| Formula | Space group | System | Functional | Remark | Result |
|---|---|---|---|---|---|
| trimolybdenum silicide (Mo₃Si) | Pm3̄n, #223 | bromine diffusing interstitially, at 1 bar Br₂, assuming a dilute solution and no compound formation | PBEsol + harmonic transition-state theory on rescaled r2SCAN geometries and vibrations | not checked against measurements; the small cell strains the interstitial, raising its energy; the small cell strains the saddle, raising its energy | log10 permeability in atoms/(m·s) at 100 °C -112.6; log10 permeability in atoms/(m·s) at 400 °C -54.8; log10 permeability in atoms/(m·s) at 800 °C -28.0 |
| amorphous In-Ga-Zn oxide (In:Ga:Zn = 10:1:1) | - | O atom (bonded to 3 In; 3.03 Å from the defect) at an O vacancy with one H 3.6 Å away (charge -1; as H on metal; the missing O was bonded to 3 In and 1 Zn; the metals nearest to the vacant site are In at 1.7 Å, In at 2.0 Å, In at 2.3 Å, In at 3.5 Å and In at 3.9 Å) | DFT-r2SCAN | not checked against measurements; a learned potential made the glass; it may ionize in a larger cell; metals trap two of the electrons, and in HSE06 such forms are almost never as stable as charge +1; without the cell's charged background, about 0.2 eV higher per unit of positive charge; with the core hole its sign may differ | initial-state chemical shift of the O 1s binding energy from its mean in the defect-free film -0.48 eV; O 1s binding energy shift in the initial-state approximation, relative to the same atom without the defect -0.04 eV |
| additional C atom in a-Ta₇₅Si₂₅ | - | in one cell, at the highest saddle of the easiest endless path, with nearby atoms Si 2.02, Ta 2.05, Ta 2.06, Ta 2.13, Ta 2.45 Å away | DFT-r2SCAN | a learned potential made the glass | net Bader charge of the carbon atom -1.85 e; approx. partial volume V_C 7.7 Å^3; largest displacement magnitude among host atoms (on Ta) 0.88 Å |
| α-Al2O3 | R-3c | C on O's site next to interstitial Cu, charge 0, spin 1/2, about C1 symmetry | DFT-HSE06 | - | N↑ − N↓ summed over all Al atoms 0.05 electrons; N↑ − N↓ summed over all C atoms 0.33 electrons; N↑ − N↓ summed over all Cu atoms 0.41 electrons; N↑ − N↓ summed over all O atoms 0.21 electrons |
| monoclinic zirconia | P2₁/c, #14 | complex of substitutional lanthanum on the zirconium site and hydrogen at an interstitial site (La_Zr–Hᵢ), charge +1, spin 1/2, about C1 symmetry, nucleus: Zr with 7 O at 2.01 to 2.37 Å, 2.13 Å from the atom with the most spin | r2SCAN on HSE06 geometries | a lower, rearranged state exists; the isotropic part is numerically unsure by about 3 MHz; the isotropic part lacks core polarization; in a test radical the isotropic part was over 25% off the all-electron value | isotropic hyperfine parameter a for zirconium-91 11.7 MHz |
| reaction Cu(hfac)(cod)* → Cu(cod)* + hfac* on Al-terminated θ-CuAl2(001) precovered with 13.7 H per nm² | - | 1.83 nm² cell, cod: 1,5-cyclooctadiene, hfac: hexafluoroacetylacetonate | harmonic transition-state theory on r2SCAN+rVV10//rev-vdW-DF2 | the same calculation in rev-vdW-DF2 missed its lab check on clean surfaces' barriers; the barrier may be too high, as the path starts above the reactants' lowest state; the saddle has no imaginary mode on a rigid slab; the surface itself rearranges; the layer rearranges into a higher form than its reference, and a lower one may exist; may include a further rebuilding of the surface; any barrier to entering the layer is left out; may be too fast, as any rise to the separated fragments isn't counted | log10(reaction probability per collision from the gas) at 300 °C, site blocking by the layer ignored 0.0 |
| zinc-blende Si₀.₅Ge₀.₅ | - | substitutional chromium on the silicon site (Cr_Si), an ordered alloy, charge -1, spin 3/2, about C3v symmetry, nucleus: Si with 4 Ge at 2.40 Å, 7.85 Å from the atom with the most spin, mean of 6 alike | r2SCAN on HSE06 geometries | may be spin-contaminated; the isotropic part lacks core polarization | A_iso(²⁹Si) 1.84 MHz; anisotropic ²⁹Si hyperfine constant b (A∥ = a + 2b) 0.33 MHz |
| germanium (Ge) | - | complex of indium at a substitutional site and nitrogen at a substitutional site (In_Ge–N_Ge), at the measured lattice, charge 0, C3v symmetry, local vibrational mode: the highest of 2, 2-fold degenerate | DFT-PBEsol | - | ω_harm (64-site cell, 1 k-point) 419 cm^-1 |
| gaseous WO(NH2)2Cl2 | - | - | ωB97X-D3(BJ) | - | dipole moment μ 3.30 D |
| reaction Mo(PhEt)2* + O* → Mo(PhEt)* + cyclo[C(CH2CH3)(O)CHCHCHCHCH]* on Mo(110) precovered with 9.1 O per nm² | - | 1.75 nm² cell, PhEt: ethylbenzene | rev-vdW-DF2 | this method missed its lab check on clean surfaces' barriers; includes a transfer of charge that depends on the cell, and is probably overstated; the path may rise further; only an estimate, as no saddle converged | ΔE‡ from the separately adsorbed reactants 1.64 eV |
| reaction Rh(MeCp)* + H* → Rh* + MeCpH* on Rh(100) | - | MeCpH: 1-methylcyclopentadiene | optB88-vdW//rev-vdW-DF2 | the same calculation in rev-vdW-DF2 missed its lab check; a ligand is bound by another atom than usual; an adsorbate's ring lies on the surface, and has nearly left its metal; the saddle is only one stage's, and another may be higher; the barrier may be far too high, as the path may not begin at the reactant's lowest pose; DFT didn't follow the whole path | ΔE‡ from the separately adsorbed reactants 1.41 eV |
| bare Ru(0001) | - | band of the symmetric Ru-B stretch of B bonded to three Ru (one mode per cell) at the reacting site after the step BH3 → BH2* + H*, 1.0 nm² cell | DFT-PBEsol | such values missed their lab check in r2SCAN+rVV10; the product may have lower forms | harm. freq. 561 cm^-1 |
| F-covered monoclinic HfO₂(1̄11), 18.3 F atoms/nm² | - | reaction Hf(acac)* + 3 F* → Hf vacancy + HfF3(acac)(g) at a top Hf atom (originally bonded to 6 F; already out on the surface, 6.3 Å from its lattice site), restructured surface, 1.31 nm² supercell | r2SCAN+rVV10 | not checked against measurements; the surface has many rebuilt forms, and lower ones may exist; the surface is metastable, as it has a lower form | ΔE_des of the etch product 3.36 eV |
| atomic H adsorbed on Al/Rh-terminated RhAl(110) precovered with 9.9 F per nm² | - | 1.01 nm² cell | rev-vdW-DF2 | the surface itself rearranges; the layer has a lower arrangement that the search missed; the search may have missed a lower arrangement of the layer; may include a further rebuilding of the surface | q_ads (Bader) -0.22 e; largest harmonic frequency of the adsorbed species 1877 cm^-1 |
| inward hopping of O at the W (110) facet | - | weakest-bound atom of a 5.3 atoms/nm² O adlayer (3 per supercell), from its preferred adsorption site to its preferred subsurface site in the top 2.15 Å, others still adsorbed | RPBE on rescaled rev-vdW-DF2 geometries | not checked against measurements; the saddle leads to a state with another adatom moved | zero-point-exclusive overall barrier height 4.28 eV |
| osmium (Os) | P6₃/mmc, #194 | Re impurity | optB86b-vdW on r2SCAN geometries | the same calculation in r2SCAN missed its lab check on differences between solutes | equilibrium E_a for diffusion via vacancies, from the ground-state site 6.44 eV |
| polar orthorhombic (Pca21) ZrO2 with N on 3.12% of the anion sites and F on 3.12% of the anion sites | - | stress-free, Zr32O60N2F2 cell, lowest unconstrained path found for polarization reversal in 32 formula units | DFT-PBEsol | not checked against measurements; its saddle is one of uniform reversal | barrier height for polarization switching 42.0 meV per formula unit |
| β-Ga2O3 | C2/m | Se on O's site, threefold (two octahedral Ga neighbors) O site, charge +2, Se relaxed off the site, no free-carrier scattering, 1e20 defects/cm³ | HSE06 (partly with r2SCAN force constants) + T-matrix and Boltzmann transport | the same calculation in r2SCAN missed its lab check on dopants that give free carriers; the defect's scattering is probably a little low | ⟨τ_ph-def⁻¹⟩ at 1.5 THz (IFC perturbation only) 11 ns⁻¹; ⟨τ_ph-def⁻¹⟩ at 2 THz (IFC perturbation only) 47 ns⁻¹; ⟨τ_ph-def⁻¹⟩ at 3 THz (IFC perturbation only) 110 ns⁻¹; ⟨τ_ph-def⁻¹⟩ at 4 THz (IFC perturbation only) 140 ns⁻¹; ⟨τ_ph-def⁻¹⟩ at 6 THz (IFC perturbation only) 140 ns⁻¹ |
| a-InGaZnO (In:Ga:Zn = 2:3:1) | - | O atom (bonded to 1 In, 1 Ga and 1 Zn; 3.75 Å from the defect) at an O vacancy holding two H (charge +2; as one H on metal and a hydroxyl; the missing O was bonded to 1 In and 2 Ga; nearest metals Ga at 1.9 Å, In at 2.1 Å, Ga at 2.5 Å, In at 3.1 Å and Ga at 3.5 Å) | DFT-r2SCAN | such values missed their lab check; a learned potential made the glass; the sign means little, as η is near 1 | NQCC C_Q for ¹⁷O 3.97 MHz; electric field gradient asymmetry parameter 0.96 |
| IrSi | Pnma | Fe on Ir's site | PBEsol on r2SCAN geometries | not checked against measurements | defect formation energy of dissolved Fe, chemical potentials fixed by bulk Fe and bulk Ir 0.75 eV |
| step NH₃* + O* -> NH₂* + OH* over Sc/Si-terminated ScSi(010), axes c < a < b | - | - | rev-vdW-DF2 | - | r(N···H) of the scissile bond in the transition structure 1.40 Å; H-O bond length in the transition state (forming bond) 1.21 Å; imaginary frequency of the transition state (magnitude, rigid slab) 1137 cm^-1; Bader charge on the adsorbate in the transition state (net) -1.37 e; change in forward activation energy on including zero-point energy -0.15 eV |
| elementary step Co(CO)₄* → Co(CO)₃* + CO* over the Si termination of CoSi₂(111) in the presence of preadsorbed iodine (5.4 atoms/nm²) | - | 1.12 nm² of surface per periodic cell | harmonic transition-state theory on RPBE//rev-vdW-DF2 | the barrier may be too high, as the path starts above the reactants' lowest state; may be too fast, as any rise to the separated fragments isn't counted; the reactant is unbound in this method, so this means little | log10 of the forward rate constant in s⁻¹ at 200 °C 5.7; log10 of the forward rate constant in s⁻¹ at 300 °C 6.8; log10 of the forward rate constant in s⁻¹ at 400 °C 7.6 |
| monoclinic hafnium oxide | - | complex of substitutional lutetium on the hafnium site and lithium at an interstitial site (Lu_Hf–Liᵢ), most stable geometry for each charge state | DFT-HSE06 | the supercell may bias an open shell's anisotropy; not checked against measurements | ΔE_form at ε_vol = -1.5% (hydrostatic), q = +1, E_F at VBM 147 meV; change in defect formation energy at -2% biaxial strain in the (001) plane for charge state +1, with the Fermi level at the VBM 254 meV; change in defect formation energy at +2% biaxial strain in the (001) plane for charge state +1, with the Fermi level at the VBM -336 meV; ΔE_f (q = +1, E_F = E_VBM) at +1% strain under uniaxial stress along [100] -72 meV |
| gallium nitride (GaN) | - | complex of substitutional calcium on the gallium site and substitutional silicon on the gallium site (Ca_Ga–Si_Ga), charge +1, spin 1/2, about C1 symmetry, nucleus: Ga with 4 N at 1.92 to 1.96 Å, 1.96 Å from the atom with the most spin | PBEsol on HSE06 geometries | - | ⁶⁹Ga quadrupole coupling constant 13.7 MHz; Voronoi spin population of the atom -0.002 electrons |
| pentatitanium trisilicide (Ti₅Si₃) | P6₃/mcm, #193 | substitutional osmium on the silicon site (Os_Si) | PBEsol on r2SCAN geometries | not checked against measurements | defect formation energy of dissolved Os, chemical potentials fixed by bulk Os and bulk Si 2.03 eV |
| gas-phase dissociation SbCl2(NHtBu)⁻ → SbCl2 + NHtBu⁻ | - | - | ωB97M-V//ωB97X-D3(BJ) | not checked against measurements | ΔE of dissociation at 0 K 3.45 eV |
| ScAl | Pm3̄m, #221 | one He atom captured by the Al monovacancy | DFT-r2SCAN | not checked against measurements | base-10 logarithm of the number of vacancies per host atom needed to bind half of the helium atoms at 100 °C -20.1; base-10 logarithm of the number of vacancies per host atom needed to bind half of the helium atoms at 400 °C -11.4; base-10 logarithm of the number of vacancies per host atom needed to bind half of the helium atoms at 800 °C -7.4 |
| zinc telluride (ZnTe) | - | zinc divacancy (V_Zn–V_Zn), most stable geometry for each charge state | DFT-r2SCAN | the pair may not be bound; not checked against measurements | lowest principal value of the elastic dipole tensor for q = -3, E_F = E_VBM (positive = expansive) -11.9 eV; middle principal elastic dipole moment at charge -3, Fermi level at VBM (sign convention: positive expands the crystal) -8.0 eV; largest principal elastic dipole component, q = -3, Fermi level referenced to and set at the VBM (positive sign for lattice dilation) -7.1 eV |
| clean Pd(111) surface | - | C atom (bonded to H, O and 2 C) of intact adsorbed iPrOH, 0.95 nm⁻² coverage | RPBE ΔSCF on r2SCAN+rVV10 geometries | - | E_B(C 1s) (E_F = 0, calibrated to one experimental line) 286.28 eV |
| wurtzite AlN | P63mc | Zn on Al's site next to interstitial H, net spin 1 μB at charge -1 and 0 μB at charge -2 | HISS | one charge is never the lowest (negative U); the pair isn't bound at some charges; this method missed its lab check | (-/2-) level relative to the valence band maximum 3.27 eV; (-/2-) level's depth below the conduction band minimum 3.35 eV |
| amorphous HfO2 on monolayer WSe2 | - | O atom (bonded to 1 H at 0.97 Å and 2 Hf at 2.11 to 2.16 Å; bonded to the added H; 0.8 Å into the amorphous HfO2 from the interface) at a Se vacancy with added 2 H (charge +2; 1.3 Å into the monolayer WSe2 from the interface) in a stack | HSE06 on HSE06+D3(BJ) geometries | one small model of the interface | IAO-derived net atomic charge q(O) in the ground state -0.78 e |
| palladium silicide (Pd₂Si) | P6̄2m, #189 | free-standing (101̄0) slab, 1.68 nm thick,, 21-atomic-layer slab, Pd-terminated on both sides, unrelaxed spacing of 0.34 Å to the subsurface Si layer | RPBE on rescaled r2SCAN geometries | - | N(E_F) 0.229 states/(eV atom) |